Calculated properties

DFT-PBEsol run on WAl12 [#204], neutral vacancy on the aluminum sublattice, supercell size: 26 atoms finished: mean radial displacement of the defect's first coordination shell (positive outward) = -0.027 Å, max. displacement of host atoms = 0.240 Å